DFT (r2SCAN) gives ordered Sn0.2Ge0.8 [I41/a] a magnetic moment per atom of 0.00 Bohr magnetons per atom. DFT (r2SCAN) gives the (01-13) surface of La4O4TeS [P-3m1] a surface energy per unit area of 0.69 J/m². hybrid DFT (HSE06) gives V12O13 [P-1] a formation energy per atom of -2.52 eV per atom. DFT (r2SCAN) gives Ba3Hf2O7 [I4/mmm] a volumetric mass density of 7.70 g cm⁻³, a ΔE vs. competing phases of -1 meV atom⁻¹ and an atomization energy per atom of 6.75 eV per atom. DFT (r2SCAN) predicts that Na3Y4AgSe4S4 [C2/m] has a shear modulus μ of 28 GPa and a Young's modulus of elasticity of 70 GPa. DFT (r2SCAN) gives the (101) DyCoSi surface [Pnma] a WF of 2.89 eV. r2SCAN+rVV10 gives Bi12SnO19 [R3] an average volume per atom of 16.4 Å³/atom. r2SCAN+U predicts that GdTiO3 [Pnma] has a computed band-gap energy of 1.10 eV.